Computed values

Formula & Symmetry & System & Functional & Remark & Result \\
\hline
Al(CH$_{3}$)$_{2}$Cl_ads on copper (111) & - & - & r2SCAN+rVV10//rev-vdW-DF2 & the same calculation in rev-vdW-DF2 missed its lab check on binding energies & harmonic free energy of adsorption at 10 Pa and 200 °C -0.07 eV; harmonic free energy of adsorption at 10 Pa and 300 °C 0.18 eV; harmonic free energy of adsorption at 10 Pa and 400 °C 0.44 eV \\
2H-MoTe$_{2}$ & P6$_{3}$/mmc, No. 194 & $\mathrm{W_{Mo}}$ defect, with the pure elements as reservoirs & r2SCAN+rVV10 with HSE06 band edges & not checked against measurements & E$_{form}$ (E$_{F}$ at midgap) 0.65 eV; favored charge state for the Fermi level at the gap center 0.00 e \\
amorphous WO$_{3}$, OH coverage 4.1 nm⁻² (native WOx model) & - & reaction O-H* + RuCpEt(CO)2 → O-Ru(C5H5)(CO)2* + C2H6 (RuCpEt(CO)2 = dicarbonyl(cyclopentadienyl)(ethyl)ruthenium), 1.46 nm² cell, gas at 10 Pa & transition-state theory on optB88-vdW//r2SCAN+rVV10 & r2SCAN+rVV10 missed its lab check on sticking probabilities; a lower path may exist; one patch of a glass that a learned potential made & log10(r$_{net}$ / s⁻¹) per site at 150 °C, competing reactions neglected 1.6; log10(r$_{net}$ / s⁻¹) per site at 250 °C, competing reactions neglected 1.1; log10(r$_{net}$ / s⁻¹) per site at 350 °C, competing reactions neglected 0.8; log10(r$_{net}$ / s⁻¹) per site at 450 °C, competing reactions neglected 0.6 \\
Mo(110) (clean surface) & - & bis(ethylbenzene)molybdenum adsorbed on a full inhibitor layer of (dimethylamino)trimethylsilane (bound by SiMe3(NMe2) → SiC5H14N* + ½ H2; 2.0 per nm²), less one molecule per cell,, 1.54 nm² cell & r2SCAN+rVV10 & not checked against measurements; a structure isn't fully relaxed & molecular adsorption energy (negative if bound) -3.22 eV \\
polar orthorhombic (Pca21) ZrO2 with Co on 6.25% of the cation sites and compensating vacancies on 3.12% of the O sites & - & stress-free, one quasi-random Zr30Co2O62 cell, single domain, axis 1 the long one and 3 along the polarization as counted from fluorite & HSE06 & not checked against measurements & elastic modulus C44 76 GPa; elastic modulus C55 63 GPa; elastic modulus C66 100 GPa \\
magnesium- and vanadium-codoped wurtzite AlN, with 4.17% and 2.08% of cation sites occupied, respectively & - & stress-free, one quasi-random Al45Mg2VN48 cell & r2SCAN+rVV10 & - & density (ρ) 3.279 g cm⁻³; ω$_{eff}$,⊥ of the polar phonons (⊥ c) 661 cm^-1; effective polar phonon frequency along c 602 cm^-1 \\
AlAs & - & $\mathrm{C_{Al}}$ defect, charge -1, no free-carrier scattering, 1e20 defects/cm³ & PBEsol (partly with r2SCAN force constants) + T-matrix and Boltzmann transport & the same calculation in r2SCAN missed its lab check on dopants that give free carriers; the defect's scattering is probably a little low; from a small supercell, whose images affect the defect strongly & average inverse relaxation time for phonon-defect scattering at 0.5 THz (force-constant change ΔK only) 0.043 ns⁻¹; average inverse relaxation time for phonon-defect scattering at 1 THz (force-constant change ΔK only) 0.80 ns⁻¹; average inverse relaxation time for phonon-defect scattering at 1.5 THz (force-constant change ΔK only) 5.3 ns⁻¹; average inverse relaxation time for phonon-defect scattering at 2 THz (force-constant change ΔK only) 24 ns⁻¹; average inverse relaxation time for phonon-defect scattering at 3 THz (force-constant change ΔK only) 33 ns⁻¹; average inverse relaxation time for phonon-defect scattering at 4 THz (force-constant change ΔK only) 26 ns⁻¹ \\
gas-phase dissociation GaMe(OH)⁺ → GaMe + OH⁺ & - & - & ωB97M-V//ωB97X-D3(BJ) & not checked against measurements & ΔE of dissociation at 0 K 9.12 eV \\
oxygen interstitial in low-density a-InGaZnO$_{4}$ with a density of 5.24 g cm⁻³ & - & at a site where it rests at charge 0 as a peroxide ion, with O bonded to In at 2.14 Å, In at 2.15 Å, and O bonded to Zn at 2.04 Å, In at 2.28 Å, Fermi level at the conduction band minimum, against ½O2 & DD-PBE0 & a learned potential made the glass; not checked against measurements, and a related check on crystals missed; one site in one model & formation energy of the defect in the 0 charge state 0.97 eV \\
bare C54-TiSi2(001) & - & reaction [C6H5N]H* + Hf(NMe2)4 → [C6H5N]Hf(NMe2)3* + HNMe2 (Hf(NMe2)4 = tetrakis(dimethylamido)hafnium) at a full inhibitor layer of aniline (bound by aniline → C6H6N* + H*; 4.5 per nm²), less one molecule per cell,, 1.57 nm² cell, gas at 10 Pa & transition-state theory on optB88-vdW//r2SCAN+rVV10 & not checked against measurements; the slab has a lower form; with estimated vibrations & Arrhenius activation energy for reaction from the adsorbed state (250 °C) 1.90 eV; log10 of the first-order rate constant for reaction of the adsorbed species, in s⁻¹, at 250 °C -10.2; decadic logarithm of the reverse reaction rate constant, k in s⁻¹, at 250 °C 12.7 \\
gas-phase ion-pair formation e⁻ + BCl3(OMe2) → BCl2(OMe2)⁺ + Cl⁻ + e⁻ & - & - & r2SCAN-D4//ωB97X-D3(BJ) & not checked against measurements & thermochemical threshold E$_{th}$(0 K) 6.55 eV \\
AlN & - & ($\mathrm{Si_{Al}}$–$\mathrm{N_{i}}$) defect complex, in its lowest form at each charge & HSE06 & not checked against measurements & change in defect formation energy at -1.5% volumetric strain under hydrostatic deformation, charge state 0 139 meV; change in defect formation energy at +1.5% volumetric strain under hydrostatic deformation, charge state 0 -135 meV; strain-induced shift in formation energy under -2% in-plane biaxial strain on (001), charge state q = 0 362 meV; strain-induced shift in formation energy under +2% in-plane biaxial strain on (001), charge state q = 0 -408 meV; formation enthalpy change of the defect in charge state 0 with uniaxial loading along [100] to -1% strain, preferred orientation -32 meV; formation enthalpy change of the defect in charge state 0 with uniaxial loading along [100] to +1% strain, preferred orientation -125 meV \\